Computed values

monoclinic BiNbO$_{4}$ (space group #13)
functional: HSE06
density: 7.704 g/cm³
mean distance to the nearest neighbour: 1.987 Å
lattice constant a: 5.243 Å
lattice constant b: 5.640 Å
lattice constant c: 5.365 Å
β of the conventional cell: 96.17 °
measured: BiNbO4 (phase not stated): density = 7.297 g/cm³ (from XRD lattice parameters)

tetragonal Ti$_{2}$MnRh$_{2}$NiGa$_{2}$ (space group #115)
functional: r2SCAN
density: 8.700 g/cm³
mean distance to the nearest neighbour: 2.568 Å
lattice constant a: 4.188 Å
lattice constant c: 6.036 Å
mean distance from the Ni site to its 14 nearest neighbours: 2.762 Å

monoclinic YAlN$_{2}$ (space group #12)
functional: r2SCAN
density: 4.994 g/cm³
mean distance to the nearest neighbour: 2.053 Å
lattice constant a: 5.513 Å
lattice constant b: 10.09 Å
lattice constant c: 5.326 Å
β of the conventional cell: 104.4 °

trigonal CoMn (space group #156)
functional: PBEsol
density: 9.279 g/cm³
mean distance to the nearest neighbour: 2.413 Å
lattice constant a: 2.443 Å
lattice constant c: 7.883 Å
mean distance from the Mn site to its 12 nearest neighbours: 2.428 Å

Hf4Ni4TlInSb2 (space group I-4)
functional: r2SCAN
density: 11.20 g/cm³
mean distance to the nearest neighbour: 2.611 Å
lattice constant a: 6.070 Å
lattice constant c: 12.17 Å
mean distance from the Ni site to its 8 nearest neighbours: 2.632 Å

orthorhombic LiVPO (space group #51)
functional: r2SCAN
density: 3.271 g/cm³
mean distance to the nearest neighbour: 2.024 Å
lattice constant a: 5.456 Å
lattice constant b: 3.128 Å
lattice constant c: 6.238 Å
mean distance from the V site to its 2 nearest neighbours: 1.891 Å

CdSiAsN (space group I212121)
functional: r2SCAN
density: 5.415 g/cm³
mean distance to the nearest neighbour: 2.089 Å
lattice constant a: 5.199 Å
lattice constant b: 5.826 Å
lattice constant c: 9.292 Å
mean distance from the N site to its 2 nearest neighbours: 1.726 Å

orthorhombic CaPtSi$_{3}$ (space group #65)
functional: r2SCAN
density: 5.751 g/cm³
mean distance to the nearest neighbour: 2.505 Å
lattice constant a: 4.059 Å
lattice constant b: 21.79 Å
lattice constant c: 4.172 Å
mean distance from the Pt site to its 5 nearest neighbours: 2.399 Å

orthorhombic AgO$_{2}$F (space group #20)
functional: r2SCAN+D3(BJ)
density: 5.215 g/cm³
mean distance to the nearest neighbour: 1.690 Å
lattice constant a: 6.097 Å
lattice constant b: 6.774 Å
lattice constant c: 4.899 Å

tetragonal NiPt$_{5}$Zn$_{4}$ (space group #123)
functional: PBEsol
density: 15.63 g/cm³
mean distance to the nearest neighbour: 2.634 Å
lattice constant a: 2.812 Å
lattice constant c: 17.41 Å
mean distance from the Ni site to its 12 nearest neighbours: 2.667 Å

monoclinic MgVF$_{5}$ (space group #15)
functional: r2SCAN
density: 3.410 g/cm³
mean distance to the nearest neighbour: 1.925 Å
lattice constant a: 8.351 Å
lattice constant b: 6.196 Å
lattice constant c: 7.018 Å
β of the conventional cell: 114.1 °

monoclinic ordered Ni$_{2}$In$_{0.5}$Ga$_{2.5}$ (space group #8)
functional: PBEsol
density: 8.209 g/cm³
mean distance to the nearest neighbour: 2.428 Å
lattice constant a: 12.14 Å
lattice constant b: 4.048 Å
lattice constant c: 7.028 Å
β of the conventional cell: 125.1 °

Sr3WS6 (space group C2/m)
functional: r2SCAN
density: 4.126 g/cm³
mean distance to the nearest neighbour: 2.557 Å
lattice constant a: 11.93 Å
lattice constant b: 7.062 Å
lattice constant c: 7.231 Å
β of the conventional cell: 122.4 °

tetragonal Nb$_{7}$Ni (space group #139)
functional: r2SCAN
density: 8.602 g/cm³
mean distance to the nearest neighbour: 2.795 Å
lattice constant a: 4.580 Å
lattice constant c: 13.05 Å
mean distance from the Nb site to its first shell of neighbours: 2.984 Å

Sr4Au4AsPBi2 (space group P3m1)
functional: r2SCAN
density: 8.462 g/cm³
mean distance to the nearest neighbour: 2.919 Å
lattice constant a: 4.663 Å
lattice constant c: 17.32 Å
mean distance from the Au site to its 3 nearest neighbours: 2.697 Å

tetragonal CaAg$_{2}$S$_{4}$ (space group #88)
functional: r2SCAN
density: 4.284 g/cm³
mean distance to the nearest neighbour: 2.453 Å
lattice constant a: 7.056 Å
lattice constant c: 11.96 Å
mean distance from the S site to its 2 nearest neighbours: 2.383 Å

tetragonal VAg$_{8}$ (space group #139), spins alternating (110) planes
functional: PBEsol
density: 10.18 g/cm³
mean distance to the nearest neighbour: 2.842 Å

orthorhombic CuZnO$_{2}$ (space group #59)
functional: PBEsol
density: 7.040 g/cm³
mean distance to the nearest neighbour: 2.071 Å
lattice constant a: 3.031 Å
lattice constant b: 4.143 Å
lattice constant c: 6.045 Å
mean distance from the Cu site to its 6 nearest neighbours: 2.121 Å

orthorhombic NbRh$_{2}$Co (space group #40)
functional: PBEsol
density: 11.06 g/cm³
mean distance to the nearest neighbour: 2.596 Å
lattice constant a: 4.311 Å
lattice constant b: 9.304 Å
lattice constant c: 5.355 Å
mean distance from the Nb site to its 12 nearest neighbours: 2.680 Å

monoclinic Hg$_{2}$Tl$_{4}$SeO (space group #10)
functional: PBEsol
density: 10.03 g/cm³
mean distance to the nearest neighbour: 2.801 Å
lattice constant a: 7.063 Å
lattice constant b: 3.957 Å
lattice constant c: 8.093 Å
β of the conventional cell: 105.9 °

monoclinic BaS$_{6}$ (space group #15)
functional: PBEsol
density: 3.060 g/cm³
mean distance to the nearest neighbour: 2.198 Å
lattice constant a: 9.953 Å
lattice constant b: 8.180 Å
lattice constant c: 9.115 Å
β of the conventional cell: 105.3 °

orthorhombic C$_{3}$Te$_{2}$ (space group #64)
functional: r2SCAN+D3(BJ)
density: 3.741 g/cm³
mean distance to the nearest neighbour: 1.530 Å
lattice constant a: 6.524 Å
lattice constant b: 5.912 Å
lattice constant c: 13.41 Å
mean distance from the Te site to its first shell of neighbours: 1.911 Å

orthorhombic LiMnPO (space group #51)
functional: r2SCAN
density: 3.421 g/cm³
mean distance to the nearest neighbour: 2.008 Å
lattice constant a: 5.534 Å
lattice constant b: 3.072 Å
lattice constant c: 6.218 Å
mean distance from the P site to its 15 nearest neighbours: 2.875 Å

orthorhombic Cs$_{2}$AuBi (space group #63)
functional: PBEsol
density: 6.597 g/cm³
mean distance to the nearest neighbour: 3.171 Å
lattice constant a: 11.74 Å
lattice constant b: 7.916 Å
lattice constant c: 7.281 Å
mean distance from the Cs site to its 15 nearest neighbours: 4.220 Å